PdPb2Cl6 [P21/c, No. 14], Br(Cl) defect (site 3 of 3), 4.17% Br; HSE06 hybrid DFT; computed largest gap near E_F 2.973 eV; computed E_gap (HOMO-LUMO) 2.973 eV
(001)-oriented TiLiSi2O6 surface [C2/c, No. 15], 5.0 Å film; r2SCAN meta-GGA; computed electronic band gap 1.38 eV
PdSe2, (11-20) film, about 8 Å thick, with Pt for the outermost Pd; HSE06 hybrid DFT; computed electronic band gap 0.00 eV
AsS2 [P21], Te substituting for S (site 6 of 8), 3.12% Te; rVV10; a-axis lattice constant 7.243 Å; cell length b 10.19 Å; length of lattice vector c 7.932 Å; average of the 2 shortest interatomic distances from the doping site 2.666 Å; relative change in volume per atom 1.385 %
(110)-oriented Fe8Mn surface [I4/mmm, No. 139], 11.8 Å film; MEAM (force field); γ_surf 2.34 J/m^2
ordered Sn0.1Si0.4Ge0.5 [R3m, No. 160]; DFT-LDA; D(E) averaged from about 0.4 eV below to about 0.4 eV above E_F 0.071 states/eV per atom
(010)-oriented Al2Zn4Sc3 surface [C2/m, No. 12], 6.5 Å film; HSE06 hybrid DFT; D(E) averaged from about 0.2 eV below to about 0.2 eV above E_F 0.434 states/eV per atom
ordered Cs2Te0.5Se2.5 [Cm, No. 8]; DFT (PBEsol); m_h* (harmonic average over directions) 1.270 m₀; mixing energy relative to Cs2Te3 and Cs2Se3 in the Cmc21 structure -25.70 meV atom⁻¹
PdSn4 [C2/m]; DFT (PBEsol); a-axis lattice constant 9.155 Å; cell length b 9.130 Å; length of lattice vector c 5.624 Å
Zn7Se5Te2 [R3m], P substituting for Se (site 2 of 5), 1 in 15; DFT-LDA (remark: doubtful: it includes the strain energy of another functional's geometry); ΔE_sub 1.46 eV
(101)-oriented Cu8Au surface [I4/mmm, No. 139], 9.9 Å film; r2SCAN meta-GGA; computed electronic band gap 0.00 eV
MoHfN2 [P-6m2, No. 187], W(Hf) defect, 12.5% W; r2SCAN meta-GGA; D(E) averaged from about 0.4 eV below to about 0.4 eV above E_F 0.404 states/eV per atom
GaAuSr4 [P4/mmm, No. 123]; PET-OMat-S (machine-learned potential); K_0 20 GPa
Bi3In3TeSe5 [Cm, No. 8]; DFT (PBEsol); cell volume per atom 29.1 Å^3/atom
La4Ba [I4/mmm, No. 139]; PET-OMat-S (machine-learned potential); modulus of rigidity (Hill average) 10.71 GPa; Young's modulus (Voigt–Reuss–Hill average) 26.82 GPa; second-order elastic constant C11 37.06 GPa; second-order elastic constant C12 4.91 GPa; second-order elastic constant C13 12.69 GPa; second-order elastic constant C33 27.51 GPa
WMo2S6, sheet; r2SCAN meta-GGA; a-axis lattice constant 5.515 Å; geometric thickness (center to center of the outermost atoms) 3.108 Å
(100)-oriented GaPdMg surface [I4mm, No. 107], 8.1 Å film; HSE06 hybrid DFT; computed electronic band gap 0.00 eV
Al3BN2P2 [P3m1, No. 156], H(i)[0] defect, 32-atom cell; r2SCAN meta-GGA; D(E) averaged from about 0.4 eV below to about 0.4 eV above E_F 0.052 states/eV per atom
ordered Sn0.25Si0.25Ge0.5 [Pmm2, No. 25], Vac(Ge)[0] defect (site 3 of 6), 32-atom cell; r2SCAN meta-GGA (remark: doubtful); net spin magnetisation per cell 0.000 μ_B
(110)-oriented CaLi2Ge surface [Fm-3m, No. 225], 6.9 Å film; r2SCAN meta-GGA; average nearest-neighbour interatomic distance 2.665 Å; separation of the film's two opposite outermost atomic planes 5.558 Å; shortest interatomic distance 2.454 Å
(010)-oriented Bi3SeS3 surface [P21/m, No. 11], 7.7 Å film; HSEsol (remark: doubtful: it includes the strain energy of another functional's geometry); γ_surf 0.19 J/m^2
(110)-oriented Cu9Ag surface [P4/mmm, No. 123], 5.5 Å film; r²SCAN+D3(BJ)-ATM; electron work function 4.62 eV
Zr2PtS6 [P-3m1], V substituting for Pt, 1 in 4; rVV10; net spin magnetisation per cell 1 μ_B; largest atomic spin magnetic moment 1.121 μ_B
Zr2WVC4 [R3m]; r²SCAN+SOC (remark: doubtful: it includes the strain energy of another functional's geometry); formation enthalpy -0.58 eV atom⁻¹